DFT results

DD-PBE0 on HSE06 geometries predicts that the N-F pair ($\mathrm{N_{O}}$–$\mathrm{F_{O}}$) in polar orthorhombic HfO$_{2}$ (Pca2$_{1}$, #29) (charge -1, spin 1/2, on the O site with 3 Hf at a mean 2.10 Å and the O site with 4 Hf at a mean 2.18 Å, about C1 symmetry, nucleus: Hf with 7 O at 2.06 to 2.20 Å, 3.3 Å from the atom with the most spin) (remark: this charge is never the stable one; the electron may be partly the host's own) has a net spin on the atom (in its Voronoi cell) of 0.073 electrons. DD-PBE0 on HSE06 geometries predicts that interstitial Si in 3C-SiC (F$\bar{4}$3m, #216) (3C polytype, charge +2, spin 1, about C3v symmetry, nucleus: Si with 4 C at 1.83 Å and 6 Si at 2.38 to 2.40 Å, part of the defect and with the most spin) (remark: the ground state is unsure; the cell is far too small for this state) has a net spin on the atom (in its Voronoi cell) of 0.057 electrons.